DFT results

[r²SCAN+rVV10] α-cristobalite SiO2(101) surface with 4.9 Si-CH3 groups per nm², Sn atom (in C4H12N2Sn, which has no bond to the surface; bonded to 2 N) of reacted Sn(NMe2)4 (split into C7H21N3Sn (with CH3 from the slab, with no bond to the surface) and C2H6N (on Si)), surface concentration Γ = 0.61 nm⁻² (remark: other products may be lower): min. Sn-N bond distance = 2.07 Å, length of the longest tin–nitrogen bond = 2.09 Å, vertical distance above the highest heavy atom of the adsorbate-free surface = 2.4 Å
[HSE06 on r²SCAN+rVV10 geometries] Pca2_1 ZrO2 (100) slab in vacuum (6 cation layers), polar axis: c, adsorbed NH3: 1 per face, cell area: 26 Å² (remark: this method missed its lab check; sensitive to the arrangement of H; the k-mesh can miss a band edge): average bulk-referenced IP of the two surfaces = 7.43 eV
[HSE06 on r²SCAN geometries] amorphous In-Ga-Zn oxide (In:Ga:Zn = 1:1:2), In atom (neighbours O at 2.03, 2.05, 2.06, 2.17 and 2.37 Å; nearest metal Zn at 3.23 Å; 3.92 Å from the defect) at an O vacancy (charge +1; the missing O was bonded to 1 In, 1 Ga and 2 Zn; nearest metals Zn at 2.2 Å, Ga at 2.3 Å, In at 2.5 Å, Zn at 2.7 Å and Zn at 2.9 Å) (remark: a learned potential made the glass; this form is never the stable one in HSE06): s-projected atomic spin population (PAW sphere) = 0.002 electrons, atomic p spin population (PAW sphere) = -0.001 electrons, l = 2 spin population in the atom's PAW augmentation sphere = 0.001 electrons
[ωB97M-V//ωB97X-D3(BJ)] the gas-phase dissociative ionization e⁻ + ReOCl3 → ReCl3⁺ + O + 2 e⁻ (remark: not checked against measurements): thermodynamic threshold (T = 0 K) = 14.47 eV
[r²SCAN+rVV10] pristine Cu(111), H2O adsorbed on a full inhibitor layer of butylphosphonic acid (bound by BuPO3H2 → PC4H10O3* + ½ H2; 5.4 per nm²), 1.48 nm² of surface per supercell (remark: includes a rearrangement of the surface): Δμ per cell on adsorption (positive for positive end outward) = 0.06 e Å, Δφ on adsorption = -0.07 eV, ΔE_ZPE of adsorption = 0.14 eV, molar entropy of adsorption (harmonic) at 250 °C and 1 bar = -163 J/(mol K)
[DFT (r2SCAN)] boron monoarsenide in F-43m, extrinsic Frank partial, b = 1/3⟨111⟩, ξ = ⟨110⟩, SF plane (111), best core geometry from the search, dipole configuration under periodic boundary conditions, core spacing 17 Å (remark: the same calculation in HSE06 missed its lab check; the cell has little or no gap, so it may not be converged): highest occupied level relative to the bulk VBM, over both cores (bulk band gap 1.4 eV) = 0.71 eV, lowest unoccupied level relative to the bulk VBM (over both cores, bulk band gap 1.4 eV) = 0.77 eV
[HSE06 (partly with r²SCAN force constants) + T-matrix and Boltzmann transport] IGZO in R3m, Fe in an interstitial position (Fe_i), ordered structure, charge state +3, 5 unpaired electrons, phonon-carrier scattering neglected, defect concentration 1×10²⁰ cm⁻³, T = 300 K, RTA (remark: the same calculation in r2SCAN missed its lab check on dopants that give free carriers; the defect's scattering is probably a little low; leaves out scattering by the defect's spin or reorientation; the real, disordered material conducts heat much less well): phonon frequency at 50% thermal conductivity accumulation = 1.2 THz, cutoff phonon mean free path for 50% accumulation of κ_lat = 360 nm
[r²SCAN+rVV10//rev-vdW-DF2] the reaction CCCC* → CCC* + C* on Al-terminated Al3Ta(110) (remark: the same calculation in rev-vdW-DF2 missed its lab check): activation energy from the adsorbed reactant = 1.41 eV
[r²SCAN+rVV10] monoclinic (P21/c) ZrO2 with Gd on 18.8% of the cation sites and compensating vacancies on 4.69% of the O sites, stress-free, one quasi-random Zr26Gd6O61 cell: mean Bader net atomic charge on gadolinium = 2.20 e, mean Bader net atomic charge on zirconium = 2.67 e, mean Bader net atomic charge on oxygen = -1.35 e
[DFT-PBEsol] the (11-23) twin boundary in WC-type MoP (remark: not checked against measurements): separation work = 3.62 J m⁻²
[DFT (r2SCAN)] molybdenum in Im-3m, pure shear stress on the (123) plane in the [-1-11] direction: strain energy at 1.4% shear strain = 1.3 meV atom⁻¹, strain energy at 3.5% shear strain = 8.2 meV atom⁻¹, strain energy at 7% shear strain = 32.7 meV atom⁻¹, strain energy at 10.5% shear strain = 71.6 meV atom⁻¹, strain energy at 14% shear strain = 121.9 meV atom⁻¹, strain energy at 17.5% shear strain = 178.7 meV atom⁻¹
[rev-vdW-DF2] reaction Zn(Me-amd)* → Zn* + Me-amd* on Ni(111), Me-amd: N,N'-dimethylacetamidinate (remark: this method missed its lab check): activation energy from the adsorbed reactant = 0.16 eV
[RPBE//rev-vdW-DF2] N(CH3)2 adsorbed on Al-terminated γ-TiAl(110) (remark: the same calculation in rev-vdW-DF2 missed its lab check): formation energy relative to CH4(g), NH3(g) and H2(g) = 1.96 eV
[r²SCAN+rVV10 on rescaled r²SCAN geometries] titanium(III) nitride in Fm-3m, bound S–vacancy pair, with the vacancy on the Ti site,, S uptake from H2S with H2 evolution, at a site bordered by 2 N, counting the cost of creating the vacancy by moving one Ti to its elemental phase (remark: not checked against measurements): solution energy without ZPE correction = 8.44 eV, impurity solution energy after r2SCAN zero-point correction = 8.37 eV
[r²SCAN+rVV10] adsorbate-free Cu2O(111), etch step HCl(g) → Cl (on 1 Cu) + H (on 1 O) (HCl splitting its H-Cl bond, starting over Cu and O), simulation box with 1.24 nm² in-plane area (remark: not checked against measurements; the surface is metastable, as it has a lower form): reaction energy from separated reactants to product = -1.85 eV
[transition-state theory on rev-vdW-DF2//r²SCAN+rVV10] pristine Ru(0001), reaction Ru(dmbd)(CO)3 → C9H9O3Ru* + H* (by C-H scission; Ru(dmbd)(CO)3 = tricarbonyl(2,3-dimethylbutadiene)ruthenium) at a full inhibitor layer of 3-hexyne (bound by hexyne → C6H9* + ½ H2; 3.2 per nm²), less one molecule per cell,, 1.57 nm² supercell, gas pressure 10 Pa (remark: not checked against measurements; with estimated vibrations): Arrhenius activation energy for reaction from the adsorbed state (250 °C) = 1.37 eV, common logarithm of the forward reaction rate coefficient (per second, from the adsorbed state) at 250 °C = -1.5, log10 of the reactive sticking coefficient at 250 °C = -16.6